{"formula": "gaseous Hf(OH)⁻", "case": "triplet, anion of: hydroxohafnium", "xc": "PBE0-D3(BJ)//ωB97X-D3(BJ)", "remark": "the singlet is spin-contaminated, so the true gap is probably about twice this; more diffuse functions might bind the anion more; the ion is at best metastable", "S–T gap E_singlet − E_triplet (without ZPVE) [eV]": 0.10}
{"formula": "ceria (CeO2)", "sg": "Fm-3m", "case": "Zn on Ce's site, with the pure elements as reservoirs", "xc": "r2SCAN with HSE06 band edges", "remark": "not checked against measurements", "formation energy with the Fermi level at midgap [eV]": 10.17, "equilibrium charge state for a mid-gap Fermi level [e]": -2}
{"formula": "gas-phase protolysis Rh(EtCp)(CO)2 + HI → RhI(CO)2 + EtCpH", "case": "EtCpH: 1-ethylcyclopentadiene", "xc": "transition-state theory with Eckart tunneling on ωB97M-V//ωB97X-D3(BJ)", "remark": "this method missed its lab check on rates", "base-10 logarithm of the high-pressure-limit probability of reaction per collision at 100 °C": -15.2, "base-10 logarithm of the high-pressure-limit probability of reaction per collision at 200 °C": -13.0, "base-10 logarithm of the high-pressure-limit probability of reaction per collision at 300 °C": -11.5, "base-10 logarithm of the high-pressure-limit probability of reaction per collision at 400 °C": -10.4}
{"formula": "surface step Si2H6* + I* → SiH3SiH2* + HI* on the (111) face of copper", "xc": "harmonic transition-state theory on rev-vdW-DF2", "remark": "this method missed its lab check on barriers; an adsorbate has partly split; close to its periodic image, so may depend on the cell's size; only an estimate, as no saddle converged", "200 °C forward rate constant per site at unit coverages, log10(k/s⁻¹)": -2.4, "300 °C forward rate constant per site at unit coverages, log10(k/s⁻¹)": 0.3, "400 °C forward rate constant per site at unit coverages, log10(k/s⁻¹)": 2.2}
{"formula": "amorphous InGaZnO4", "case": "O atom (bonded to 1 Ga and 3 Zn at 1.94 to 2.02 Å), defect-free, quenched sample 4", "xc": "DFT-r2SCAN", "remark": "such values missed their lab check; a learned potential made the glass", "¹⁷O quadrupolar coupling constant C_Q [MHz]": 1.29, "electric-field-gradient (EFG) asymmetry η": 0.80}
{"formula": "substrate-free ZrO2 film with a thickness of 5 cation layers, cut parallel to the (111) plane of the polar Pca21 crystal", "case": "46 Å² surface cell with 4 O chemisorbed on each side in a peroxide configuration, polar along [001]", "xc": "r2SCAN+rVV10", "remark": "not checked against measurements", "mean bond length of peroxide O bound to 3 cations (at the polarization's positive face) [Å]": 2.20, "mean Bader charge of peroxide O bound to 3 cations (at the polarization's positive face) [e]": -0.80}
{"formula": "Au", "sg": "Fm-3m", "case": "free-standing 1.33 nm diameter [110] nanowire, 23 atoms per repeat", "xc": "DFT-r2SCAN", "fraction of bulk bonds broken in the ideal cut (bond cutoff 3.5 Å) [%]": 20, "fraction of undercoordinated atoms in the ideal bulk-cut structure [%]": 61}
{"formula": "gaseous Nb(NtBu)H3⁻", "case": "doublet, anion of: (tert-butylimido)trihydridoniobium", "xc": "ωB97X-D3(BJ)", "θ_max(H–Nb–N) [deg]": 116}
{"formula": "Si3H8(ads) → SiH3SiHSiH3(ads) + H(ads) on Si-terminated PtSi(011) (axes b < a < c)", "xc": "harmonic transition-state theory on RPBE//rev-vdW-DF2", "log10 of the site-normalized backward rate constant in s⁻¹ at unit coverages, 300 °C": -0.9, "log₁₀ of the surface reaction probability per collision from the gas phase at 300 °C": -8.3}
{"formula": "clean alpha-phase Al2O3(0001) substrate after TiCl4 adsorption", "case": "coverage 0.73 × 10¹⁴ cm⁻², molecular state", "xc": "r2SCAN+rVV10", "remark": "not checked against measurements; partly dissociated, with a bond stretched by over 18%", "binding energy to the surface (negative if bound) [eV]": -3.48}
{"formula": "gaseous NiS", "case": "name: nickel monosulfide", "xc": "r2SCAN-D4//ωB97X-D3(BJ)", "remark": "not checked against measurements; the double hybrid and the other functionals disagree; a ground state's spin is unsure; an electronic state is unsure; not a one-electron transition, so may not be a spectrum's first strong band", "vertical detachment energy of the anion [eV]": 1.68}
{"formula": "dissociative electron attachment to gas-phase HCS yielding H⁻ and CS", "xc": "ωB97M-V//ωB97X-D3(BJ)", "remark": "not checked against measurements", "thermodynamic threshold (T = 0 K) [eV]": 1.39}
{"formula": "B2 C1 Lu1", "sg": "Pbam, No. 55", "case": "relaxed using the r2SCAN functional, c the shortest axis and b the longest", "xc": "DFT-PBEsol", "areal ballistic conductance for transport normal to the (001) plane [×10¹⁵ S/m²]": 0.515, "areal ballistic conductance for transport normal to the (100) plane [×10¹⁵ S/m²]": 0.401, "areal ballistic conductance for transport normal to the (010) plane [×10¹⁵ S/m²]": 0.290, "areal ballistic conductance for transport normal to the (110) plane [×10¹⁵ S/m²]": 0.381, "areal ballistic conductance for transport normal to the (101) plane [×10¹⁵ S/m²]": 0.489, "areal ballistic conductance for transport normal to the (011) plane [×10¹⁵ S/m²]": 0.472}
{"formula": "dissociative electron attachment to gas-phase BCl2(OH) yielding Cl⁻ and BCl(OH)", "xc": "PBE0-D3(BJ)//ωB97X-D3(BJ)", "remark": "not checked against measurements", "thermodynamic threshold (T = 0 K) [eV]": 1.55}
{"formula": "Ca1 Ni2 Si1", "sg": "P6_3/mmc, No. 194", "xc": "DFT-r2SCAN", "remark": "not checked against measurements", "resistivity–mean free path product for transport along a, constant-λ approximation [×10⁻¹⁶ Ω m²]": 7.33, "ρλ along the c axis at constant λ [×10⁻¹⁶ Ω m²]": 35.9, "orientation-averaged ρ₀λ figure of merit in the constant-mean-free-path approximation [×10⁻¹⁶ Ω m²]": 9.98}
{"formula": "Ge2 Li1 Sr1", "sg": "Pnma, No. 62", "case": "geometry optimized at the r²SCAN level, axis convention b < a < c", "xc": "DFT-HSE06", "areal ballistic conductance for transport normal to the (001) plane [×10¹⁵ S/m²]": 0.108, "areal ballistic conductance for transport normal to the (100) plane [×10¹⁵ S/m²]": 0.282, "areal ballistic conductance for transport normal to the (010) plane [×10¹⁵ S/m²]": 0.310, "areal ballistic conductance for transport normal to the (110) plane [×10¹⁵ S/m²]": 0.285, "areal ballistic conductance for transport normal to the (101) plane [×10¹⁵ S/m²]": 0.247, "areal ballistic conductance for transport normal to the (011) plane [×10¹⁵ S/m²]": 0.292}
{"formula": "gas-phase ion-pair formation e⁻ + Ru(allyl)Br(CO)2 → RuBr(CO)2⁻ + allyl⁺ + e⁻", "xc": "B2GP-PLYP-D3(BJ)//ωB97X-D3(BJ)", "remark": "not checked against measurements", "thermodynamic threshold (T = 0 K) [eV]": 7.36}
{"formula": "surface reaction Mo(NH)F(ads) → Mo(HF)N(ads) on Mo/N-terminated β-Mo2N(001)", "xc": "r2SCAN+rVV10//rev-vdW-DF2", "remark": "the same calculation in rev-vdW-DF2 missed its lab check; the barrier may be far too high, as the path may not begin at the reactant's lowest pose", "activation energy (Ea) relative to the adsorbed reactant state [eV]": 2.48}
{"formula": "a-InGaZnO (In:Ga:Zn = 1:1:4)", "case": "In atom (bonded to 5 O; to 6 O without the defect; 2.55 Å from the defect) at an O vacancy (charge +2; the missing O was bonded to 1 In and 3 Zn; nearest metals Zn at 2.4 Å, Zn at 2.4 Å, Zn at 2.4 Å, In at 2.6 Å and Zn at 3.1 Å)", "xc": "HSE06 on r2SCAN geometries", "remark": "such values missed their lab check, which had only other elements; a learned potential made the glass; includes a lasting rearrangement of the glass; the sign means little, as η is near 1", "C_Q(¹¹⁵In) [MHz]": 158}
{"formula": "a-InGaZnO (In:Ga:Zn = 10:1:1)", "case": "O atom (bonded to 2 In and 1 Ga; 2.96 Å from the defect) at an O vacancy holding one H (charge +1; as H on metal; the missing O was bonded to 2 In and 1 Ga; nearest metals Ga at 2.0 Å, In at 2.4 Å, In at 2.7 Å, In at 3.1 Å and In at 3.3 Å)", "xc": "DFT-r2SCAN", "remark": "such values missed their lab check; a learned potential made the glass", "¹⁷O quadrupolar coupling constant C_Q [MHz]": 4.85, "electric-field-gradient (EFG) asymmetry η": 0.44}
{"formula": "the aqueous cleavage of the Si-Si bond of SiH2(OH)-SiF3 (a cluster model of silicon) by OH⁻", "case": "3 further explicit waters, etchant at 1 mol/L, associative path", "xc": "ωB97M-V/C-PCM//B3LYP-D4", "remark": "this method missed its lab check", "maximum Gibbs energy rise from the reactants or any minimum to a later transition state at 25 °C [kJ mol⁻¹]": 52.8, "per-bond log10 TST rate (rate in s⁻¹) for 1 M etchant at T = 25 °C": 3.6}
{"formula": "dissociation of adsorbed CH3C(CH3)C(CH3)CH3 into adsorbed CH3C(CH2)C(CH3)CH3 and adsorbed H on the Ru/Si-terminated (110) surface of CsCl-type RuSi", "xc": "RPBE//rev-vdW-DF2", "remark": "the reactant is unbound in this method, so this means little", "activation energy (Ea) relative to the adsorbed reactant state [eV]": 0.96}
{"formula": "amorphous In-Ga-Zn oxide (In:Ga:Zn = 2:1:2)", "case": "O atom (neighbours Ga at 1.85 Å (which has 3 O), Zn at 2.11 Å (5 O), Zn at 2.15 Å (5 O), In at 2.30 Å (5 O); 2.78 Å from the defect) at an O vacancy (charge +1; the missing O was bonded to 2 In, 1 Ga and 1 Zn; nearest metals Ga at 1.8 Å, Zn at 1.9 Å, In at 2.7 Å, In at 2.8 Å and Zn at 3.3 Å)", "xc": "DFT-r2SCAN", "remark": "a learned potential made the glass; this form is never the stable one in HSE06", "atomic s spin population ρs in the PAW sphere [electrons]": 0.004, "p component of the local spin magnetization in the PAW sphere [electrons]": 0.045}
{"formula": "gaseous AsCl2(NCO)⁺", "case": "doublet, cation of: dichloro(isocyanato)arsine", "xc": "ωB97X-D3(BJ)", "As Hirshfeld charge [e]": 0.64, "least positive Hirshfeld partial charge among the chlorine atoms [e]": 0.11, "maximum Hirshfeld partial charge among the Cl atoms [e]": 0.13, "Hirshfeld charge on the isocyanato ligand [e]": 0.12, "Hirshfeld atomic spin population of arsenic": 0.45, "Hirshfeld spin population on each Cl atom": 0.17}